the gas-phase ion-pair formation e⁻ + AlH2F → AlHF⁺ + H⁻ + e⁻
functional: r²SCAN-D4//ωB97X-D3(BJ)
remark: not checked against measurements
thermochemical threshold energy at 0 K: 10.63 eV

substitutional Cu at a site 2.3 Å below the Pt(111) surface
functional: BEEF-vdW on rescaled rev-vdW-DF2 geometries
remark: the same calculation in rev-vdW-DF2 missed its lab check on pure metals
substitution energy (Cu taken from solid Cu, Pt returned to solid Pt): -0.56 eV
segregation energy (from the like site 4.6 Å deep, negative if this site is favored): -0.07 eV

amorphous Ga-Zn oxide (Ga:Zn = 1:2), Ga atom (bonded to 4 O at 1.81 to 1.88 Å) (the lower in coupling of 2 such), defect-free, quenched sample 1
functional: HSE06 on r²SCAN geometries
remark: such values missed their lab check; a learned potential made the glass
quadrupole coupling C_Q of ⁷¹Ga: 11.7 MHz

initially clean amorphous HfO₂ after adsorption of 15.1 HF/nm², 1.20 nm^2 surface supercell
functional: r²SCAN+rVV10
remark: a rebuilt layer, which a real surface needn't reach; one patch of a glass that a learned potential made
shift of the vacuum level from the unmodified surface (against the potential deep in the slab): 0.37 eV

the gas-phase dissociation TiCl3(NHMe)⁺ → TiCl2(NHMe)⁺ + Cl
functional: ωB97M-V//ωB97X-D3(BJ)
remark: not checked against measurements; the ion is at best metastable
dissociation energy at 0 K: 2.68 eV

clean GaAs(001) beta2(2x4), reaction SiH4(g) → SiH3* + H* (dissociative adsorption) at the two atoms of one dimer (bare As and bare As), for a top dimer in a 2.55 nm² periodic cell
functional: r²SCAN+rVV10
length of the new Si-As bond in the product: 2.35 Å
length of the new H-As bond in the product: 1.52 Å

Si3≡C• dangling bond near the SiO₂/4H-SiC(1-100) interface, interface 1, 0.4 Å inside the 4H-SiC
functional: HISS
remark: one site in one model; the same calculation in HSE06 failed its lab check
effective correlation energy U (charge 0): 2.51 eV

unsupported (011) nanosheet comprising 7 cationic layers of antipolar Pbca-ZrO₂, Miller indices referred to a 10.1 × 5.3 × 5.1 Å cell, clean surface
functional: r²SCAN+rVV10
remark: not checked against measurements
mean cation Bader charge in cation layer 1 (counted from the surface, mean of both faces): 2.58 e
mean cation Bader charge in cation layer 2 (counted from the surface, mean of both faces): 2.65 e
mean cation Bader charge in cation layer 3 (counted from the surface, mean of both faces): 2.68 e
mean cation Bader charge in cation layer 4 (counted from the surface, mean of both faces): 2.68 e

amorphous Si3N4 with 4.3 NH2 and 4.3 NH per nm², reaction N-H* + Ru(EtCp)2 → N-Ru(EtCp)* + EtCpH (Ru(EtCp)2 = bis(ethylcyclopentadienyl)ruthenium) at a full inhibitor layer of butanoic acid (bound by nPrCOOH + NH2* → C4H7O2* + NH3; 4.3 per nm²), less one molecule per cell,, 1.16 nm² cell
functional: rev-vdW-DF2//r²SCAN+rVV10
remark: not checked against measurements; an unconfirmed saddle; its edge-sharing tetrahedra may be unusually reactive; one patch of a glass that a learned potential made; the slab has a lower form
transition-state energy (relative to the separated reactants): 3.36 eV
activation barrier (from the adsorbed state): 4.04 eV
shift of the transition-state energy by the inhibitor (inhibited less uninhibited surface, each at its best site): 1.74 eV

zinc-blende AlP (F-43m), C on P's site, charge -1, no free-carrier scattering, 1e20 defects/cm³
functional: HSE06 (partly with r²SCAN force constants) + T-matrix and Boltzmann transport
remark: the same calculation in r2SCAN missed its lab check on dopants that give free carriers; the defect's scattering is probably a little low
mean phonon-defect scattering rate (1 THz): 0.035 ns⁻¹
mean phonon-defect scattering rate (1.5 THz): 0.22 ns⁻¹
mean phonon-defect scattering rate (2 THz): 0.87 ns⁻¹
mean phonon-defect scattering rate (3 THz): 7.2 ns⁻¹
mean phonon-defect scattering rate (4 THz): 36 ns⁻¹
mean phonon-defect scattering rate (6 THz): 130 ns⁻¹

gas-phase reaction between SiH₄ and atomic H yielding SiH₃ and H₂ by abstraction
functional: r²SCAN-D4//ωB97X-D3(BJ)
remark: the same calculation in ωB97M-V missed its lab check on activation energies
activation enthalpy at 298 K (from separated reactants, doublet path): -11.5 kJ/mol

transition state for the gas-phase ligand-exchange reaction Ir(CH₂CHCH₂)(CO)₃ + Si₂H₆ → IrH(CO)₃ + CH₂CHCH₂SiH₂SiH₃, 2-step reaction in the singlet state, step 2
functional: ωB97X-D3(BJ)
magnitude of the imaginary frequency: 301 cm-1
Ir-Si distance (additional bond between the two reactants): 2.58 Å
Ir-Si Mayer bond order (additional bond between the two reactants): 0.33
total Hirshfeld charge on the first reactant's atoms: 0.13 e